DFT results

[PBEsol] OH-terminated α-cristobalite SiO2(101) with 4.9 single Si-OH groups per nm², band of the antisymmetric C-H stretch of CH3 bonded to Ga (4 modes per cell) at the reacting site after the step O-SiMe3* + GaMe3 → O-GaMe2* + SiMe4 (earlier: SiMe3(NMe2) binds at O-H and loses NMe2 as HNMe2), simulation cell of 1.6 nm² (remark: such values missed their lab check in r2SCAN+rVV10; the product may have lower forms): harmonic wavenumber (intensity-weighted mean) = 3055 cm-1